crystal  system  method  remark  Ga 2p chemical shift in binding energy, referenced to the average of all Ga sites in the defect-free film [eV]
amorphous InGaO_x (In/Ga = 2/1)  Ga atom (neighbours O at 1.80, 1.80, 1.86 and 1.88 Å; nearest metal In at 2.91 Å; 2.94 Å from the defect) at an O vacancy (charge +2; the missing O was bonded to 1 In and 2 Ga; nearest metals Ga at 2.6 Å, In at 2.7 Å, In at 2.9 Å, Ga at 2.9 Å and Ga at 3.5 Å)  LAK ΔSCF on r²SCAN geometries  not checked against measurements; a learned potential made the glass; includes a lasting rearrangement of the glass; without the cell's charged background, about 0.2 eV higher per unit of positive charge  -0.23